We ran r2SCAN+rVV10 on the reaction H* + H* → H2(g) (recombinative desorption) at neighbouring atoms of two dimers in one row (Si-H and Si-H) on H-covered Si(001)-2×1, with one Ga atom as the first atom's partner in its dimer (no H on Ga, 2.36 nm² cell) and found that its zero-point correction to the activation barrier is -0.09 eV and its zero-point energy correction to the reaction energy to the separated products is -0.15 eV. We ran r2SCAN+rVV10//rev-vdW-DF2 on gaseous Cu2(iPr-guan)2 in the saturated vapor over solid Cu2(iPr-guan)2 (molecular crystal, space group C2221, 2 formula units per primitive cell) (remark: the same calculation in rev-vdW-DF2 missed its lab check on differences between like compounds; melting and decomposition are ignored) and found that its yi at T_sat(1 Torr) is 1. We ran r2SCAN+rVV10 on ferroelectric orthorhombic (Pca2_1) ZrO2 with 3.12% uncompensated oxygen vacancies (per O site) ((001) film at +2% biaxial strain, Zr32O62 cell, single domain, axis 1 the long one and 3 along the polarization as counted from fluorite) and found that its clamped-ion contribution to the piezoelectric constant e33 is 0.63 C/m², its internal-relaxation part of the piezoelectric stress coefficient e33 is -3.25 C/m² and its unrelaxed-ion elastic constant C33 is 386 GPa. When the gas-phase reaction Ba(OEt)2 → Ba(OH)(OEt) + C2H4 is calculated with PBE0-D3(BJ) (remark: not checked against measurements), the ΔH‡_298K for a single step is 246.6 kJ mol⁻¹ and the molar entropy of activation for one step at 298 K and 1 bar is 7 J/(mol K).